a free-standing (011) film of 8 cation layers cut from non-polar orthorhombic (Pbcn) Hf0.5Zr0.5O2, indexed on a 4.9 × 5.7 × 5.2 Å cell, Hf and Zr in alternate planes, with 2 H2O taken up on each face per 38 Å² cell / r2SCAN+rVV10 (remark: not checked against measurements; it may have no barrier to the lower form; sensitive to the arrangement of H; only metastable) / mean bond length in cation layer 7 (counted from the face with the higher vacuum level): 2.087 Å / mean bond length in cation layer 8 (counted from the face with the higher vacuum level): 2.056 Å
amorphous 2:1:1 indium-gallium-zinc oxide, metal with a share of the trapped electrons at interstitial H (charge -1; with two electrons trapped on metals) / HSE06 on r2SCAN geometries (remark: such values missed their lab check, which had only other elements; a learned potential made the glass; most sites may ionize in a larger cell; some sites aren't minima in HSE06; most sites include a lasting rearrangement of the glass; most sites are probably less stable than at charge +1) / size of the quadrupole coupling C_Q of ¹¹⁵In (mean over the 11 sites where it's bonded to 5 O): 255 MHz
one Ga atom on substrate-free monolayer 1H-WSe2 with a W-centred vacancy including three of its first-shell Se atoms (cut from the top face), adsorbed state reached from the upper face, periodic substrate layer of 77 atoms / HSE06+rVV10 on r2SCAN+rVV10 geometries / highest filled level relative to the vacuum (on the atom's side): -5.14 eV / lowest empty level relative to the vacuum (on the atom's side): -4.34 eV
diffusion of the Co vacancy along the coincidence interface of B20 CoSi(001) with Ru(0001), matched at 5:15 surface cells, rotated by 11.6°, Ru strained by 2.5% and -1.4% / DFT-r2SCAN (remark: this method missed its lab check; an idealized interface; the host has moments that may be an artifact; not relaxed in its magnetic state; r2SCAN probably overstates its magnetism; the interface was relaxed in a higher electronic state) / migration barrier (along [100]): 2.39 eV / migration barrier (along [010]): 2.39 eV
the reaction Al(C2H5)2(Cp)* → Al(C2H5)(Cp)* + C2H5* on Al/Ru-terminated RuAl(110) / optB88-vdW//rev-vdW-DF2 (remark: the same calculation in rev-vdW-DF2 missed its lab check; an adsorbate's ring lies on the surface, and has nearly left its metal) / activation barrier from the adsorbed reactant: 0.08 eV
CuAu-I ordered InGaAs2 [P-4m2], Te on As's site next to Zn on Ga's site, an ordered alloy, in its lowest form at each charge / DFT-HSE06 (remark: not checked against measurements) / relaxation volume (charge 0): 12.3 Å³ / slope of the formation energy with tensile biaxial strain in the (001) plane (charge 0): -59 meV/% / slope of the formation energy with tensile strain under uniaxial stress along [100] of the tetragonal cell (charge 0, minimum over orientations): -35 meV/% / slope of the formation energy with tensile strain under uniaxial stress along [100] of the tetragonal cell (charge 0, maximum over orientations): -23 meV/%
diamond cubic Si [Fd-3m], B on Si's site next to S on Si's site, net spin 0 μB at charge +1 and 1 μB at charge 0 / DD-r2SCAN (remark: such values missed their lab check) / relaxation energy (charge +1, from the geometry of charge 0): 0.05 eV / Huang Rhys factor (charge +1, from the geometry of charge 0): 1.6 / effective phonon energy (charge +1, along the +1/0 configuration coordinate): 31 meV / relaxation energy (charge 0, from the geometry of charge +1): 0.04 eV / Huang Rhys factor (charge 0, from the geometry of charge +1): 1.5 / effective phonon energy (charge 0, along the +1/0 configuration coordinate): 30 meV
aqueous-phase [Hf(H3SiO4)2(H2O)6]2+, dodecahedral, singlet, ligand bound by 2 O, protonated at O ×6; ligand, in any protonation state: silicate / ωB97M-V/SMD//B3LYP-D4 with no outer waters / lowest Wiberg bond order from Hf to the ligand's O: 0.75 / highest Wiberg bond order from Hf to the ligand's O: 0.77 / lowest Wiberg bond order from Hf to water: 0.31 / highest Wiberg bond order from Hf to water: 0.36